First-principles data

DFT-PBEsol gives the band of the Si-O stretch of O bonded to Hf and Si (mixed with the symmetric Hf-O stretch of O bonded to Hf and Si; the higher in wavenumber of 2 such; one mode per cell) at the reacting site after the step O-H* + O-HfCl3* → (O)2HfCl2* + HCl (earlier: HfCl4 binds at O-H and loses Cl as HCl) on amorphous SiO₂ surface with 4.1 OH groups per nm² (computational cell 1.5 nm² in area) (remark: not checked against measurements; one small patch, and a learned potential made the glass; the product may have lower forms; rough, from few k-points) an infrared intensity (per cell, summed over both in-plane directions) of 200 km/mol. ωB97M-V/SMD//B3LYP-D4 predicts that the aqueous cleavage of the Si-H bond of SiH(SiH3)2-H (a cluster model of silicon) by water (helped by ethylenediamine) (3 further explicit waters, etchant at 1 mol/L, associative path) (remark: this method missed its lab check) has a Gibbs energy barrier at 25 °C (largest rise from the reactants or any minimum reached first) of 85.2 kJ/mol, a log10 of the Eyring rate per bond in s⁻¹ (25 °C, 1 mol/L of etchant) of -2.1 and a log10 of the second-order Eyring rate constant per bond in L mol⁻¹ s⁻¹ (25 °C, dilute limit) of -2.1. DFT-PBEsol gives TiO₂ in the rutile structure with Sr on 1 of the Ti sites and 1 O site left vacant in 8 formula units (energetically most favorable arrangement found, stress-free monoclinic cell (Cm), referred to ideal rutile axes with a ≤ b) (remark: the same calculation in r2SCAN+rVV10 missed its lab check; undoped rutile TiO2 comes out much too soft) a soft-mode frequency along a of 23 cm-1, a soft-mode frequency along b of 23 cm-1, a soft-mode frequency along c of 329 cm-1, a soft-mode share of the ionic permittivity along a of 0.16, a soft-mode share of the ionic permittivity along b of 0.16 and a soft-mode share of the ionic permittivity along c of 0.11. rev-vdW-DF2 gives the reaction Al(hfac)* → Al* + hfac* on Ir(111) (hfac: hexafluoroacetylacetonate) (remark: this method missed its lab check) an activation barrier from the adsorbed reactant of 1.53 eV. DFT-PBEsol gives wurtzite AlN with Mg on 8.33% of the cation sites and Si on 8.33% of the cation sites ((0001) film at -3% biaxial strain, one quasi-random Al40Mg4Si4N48 cell) (remark: the same calculation in r2SCAN+rVV10 missed its lab check) an electromechanical coupling kt² of 3.0 %. PBE0-D3(BJ)/SMD//B3LYP-D4 predicts that the Si-N cleavage reaction in the SiN_x wet etch by aqueous H₃PO₄ (model cluster Si(OH)₃-NHSiF₃) (3 additional explicit H₂O, etchant at 1 mol L⁻¹, associative reaction path) (remark: this method missed its lab check) has a Gibbs energy of the third intermediate relative to the separated reactants (adduct, 25 °C) of 58.0 kJ/mol, a Gibbs energy of the fourth transition state relative to the separated reactants (Si-N breaks and 2 H transfers, 25 °C) of 59.3 kJ/mol and a Gibbs energy of the product complex relative to the separated reactants (25 °C) of -14.9 kJ/mol. rev-vdW-DF2 predicts that a niobium film strained to the in-plane lattice constant of bare, tantalum-terminated θ-TaN(0001) (remark: the same calculation in r2SCAN+rVV10 missed its lab check on wetting; the program warned about an electronic state) has a binding energy per atom of the first monolayer against free atoms (positive if bound) of 7.55 eV. ωB97X-D3(BJ) gives gaseous Ga(vinyl)3 (name: trivinylgallium) a Hirshfeld charge on the Ga atom of 0.49 e and a Hirshfeld charge on each vinyl ligand of -0.16 e. optB88-vdW//rev-vdW-DF2 predicts that the dissociation of Si(CH₃)₂(OC(CH₃)(CHC(CH₃)(O)))* into acac* and Si(CH₃)₂* on the Ni(111) surface (acac: acetylacetonate) (remark: the same calculation in rev-vdW-DF2 missed its lab check) has an activation barrier from the adsorbed reactant of 0.61 eV. PBE0-D3(BJ) gives gaseous P(CF3)3 a dipole moment of 0.83 D, a HOMO energy of -9.24 eV, a computed HOMO-LUMO gap of 8.10 eV, a zero-point energy of 117.5 kJ/mol, a standard entropy at 298 K of 458 J/(mol K) and a harmonic wavenumber of the strongest infrared band of 1207 cm-1. r²SCAN+rVV10 predicts that 3-hexyne adsorbed on amorphous Si2N2O with 1.7 NH2, 3.4 OH and 3.4 NH per nm² (coverage 0.85 × 10¹⁴ cm⁻², molecular state) (remark: one small patch, and a learned potential made the glass; the surface is metastable, as it has a lower form) has a net Bader charge on the adsorbate of 0.04 e and a vacuum level shift on adsorption of -0.26 eV. r²SCAN+rVV10 predicts that AlMe3 adsorbed on β-Si3N4(0001) with 6.0 Si-H and 6.0 NH per nm² (coverage 0.67 × 10¹⁴ cm⁻², molecular state) has a deformation energy of the surface of 0.24 eV, a deformation energy of the adsorbate of 0.41 eV, an interaction energy of the deformed adsorbate and surface of -1.64 eV and a nonlocal dispersion term of the adsorption energy of -0.34 eV.